Compound; Space group; Case; Functional; Isotropic HFCC for ¹³C [MHz]; Axial component b of the carbon-13 hyperfine tensor (A∥ = a + 2b) [MHz]; Local spin population from Voronoi analysis [electrons]; N_s↑ − N_s↓ in the atom's PAW sphere [electrons]; p-orbital spin population in the atom's PAW sphere [electrons]
4H-SiC; P63mc; B on Si's site next to Cl on C's site, 4H polytype, charge -1, spin 1/2, on the hexagonal site of C and the quasi-cubic site of Si, about C1 symmetry, nucleus: C with 4 Si at 1.88 to 1.89 Å, 4.42 Å from the atom with the most spin; HSE06; 23.1; 1.47; 0.016; 0.003; 0.008